DFT results

DFT (r2SCAN) predicts that orthorhombic VRh$_{4}$Zn$_{3}$ (Pmmm) has an optical reflectivity R at 450 nm of 59 %, an optical reflectivity R at 550 nm of 61 %, an optical reflectivity R at 633 nm of 62 % and an optical reflectivity R at 650 nm of 61 %.

DFT (r2SCAN) gives tetragonal Ru$_{4}$Zn$_{3}$ (I4/mmm) a ruthenium 4d occupation number per atom of 7.4, a band center ε_4d − E$_{F}$ of occupied Ru states of -3.05 eV, a zinc 3d occupation number per atom of 10 and a band center ε_3d − E$_{F}$ of occupied Zn states of -7.63 eV.

r2SCAN+U predicts that CaFeV(P2O7)2 (P1) has a VBM offset between the two spin channels of 1.73 eV and an absolute difference between majority- and minority-spin CBM energies of 1.62 eV.

r2SCAN+rVV10 gives RbCaCuCl4 (P21/m) an energy separation between the two highest valence bands of 0.04 eV.

DFT (r2SCAN) predicts that Mn4Co8GaSi3 (R-3m) has an elastic stiffness constant C$_{11}$ of 420 GPa, an elastic stiffness constant C$_{12}$ of 148 GPa, an elastic stiffness constant C$_{13}$ of 115 GPa, an elastic stiffness constant C$_{33}$ of 445 GPa, an elastic stiffness constant C$_{44}$ of 108 GPa and an elastic stiffness constant C$_{14}$ of 41.0 GPa.

r2SCAN+rVV10 gives LuHCl2 (P63/mmc) a hole effective mass in the ab plane of 1.6 mₑ and a c-axis hole mass m$_{h}$,c of 0.95 mₑ.

DFT (r2SCAN) gives monoclinic Ba$_{2}$Pt$_{6}$GaSb (C2/m) an electronic density of states N(E$_{F}$) with SO coupling of 0.32 per eV per atom.

DFT (r2SCAN) predicts that tetragonal La$_{2}$MnIr$_{3}$Sb$_{4}$ (P$\bar{4}$m2) has a mean net atomic charge of La from Bader analysis of 1.60 e, a mean net atomic charge of Mn from Bader analysis of 0.59 e, a mean net atomic charge of Ir from Bader analysis of -1.29 e and a mean net atomic charge of Sb from Bader analysis of 0.02 e.